1. Zn4SnMgO6 (P3m1, no. 156): MACE-MPA-0 (machine-learned potential) elastic stiffness coefficient c11 153.3 GPa, elastic stiffness coefficient c12 82.80 GPa, elastic stiffness coefficient c13 62.85 GPa, elastic stiffness coefficient c33 161.9 GPa, elastic stiffness coefficient c44 -53.90 GPa
2. Co4Ir2NbW (Amm2, no. 38): r2SCAN (remark: doubtful) magnetic moment per atom 0.35 μB/atom
3. α-SnO (P4/nmm), -0.8% biaxial strain in the (100) plane: LDA D(E) averaged from about 0.2 eV below to about 0.2 eV above E_F 0.034 states/eV per atom, strain energy 0.344 meV atom⁻¹, average of the two in-plane principal stresses (tension taken as positive) -0.367 GPa
4. rock-salt TiN (Fm-3m), +0.75% biaxial strain in the (001) plane: LDA D(E) averaged from about 0.2 eV below to about 0.2 eV above E_F 0.413 states/eV per atom, average band velocity magnitude at E_F 7.154 10⁵ m/s